We ran r2SCAN on YbCoGa5 (P4/mmm) and found that its bulk modulus B_0 is 93 GPa.
When KNa2Zn3Sb3 (R32) is calculated with HSEsol, the calculated minimum direct energy gap is 1.15 eV, the volumetric mass density is 4.20 g/cm³ and the formation energy ΔE_cp relative to the most competing phases is 54 meV/atom.
We ran r2SCAN on Li2ZrBr4Cl2 (C2/m) and found that its volume per atom is 27.0 A^3/atom.
We ran PBE on full-Heusler Fe2NbGa (Fm-3m) and found that its volumetric mass density is 8.80 g/cm³, its formation energy ΔE_cp relative to the most competing phases is -67 meV/atom and its cohesive energy (E_coh) is 5.13 eV atom⁻¹.
When Zn₄MnSe₅ (Cm, No. 8) is calculated with r2SCAN, the net magnetic moment μ is 0.00 μ_B/atom.
We ran r2SCAN+U on wurtzite MnO (P6₃mc, No. 186) and found that its energy difference ΔE = E(AFM) − E(FM) with both states in the same structure is -159.2 meV per magnetic atom, its change in E_AFM − E_FM per 1% volume expansion is 8.17 meV per magnetic atom and its ratio of local moment magnitudes in the ferromagnetic state to those in the antiferromagnetic state is 1.02.
When TaB₃ (R3̄m, No. 166) is calculated with r2SCAN, the volume per atom is 9.8 A^3/atom.
We ran r2SCAN+U on La2Mn2O5 (Cmcm) and found that its formation energy from the elements is -2.83 eV atom⁻¹.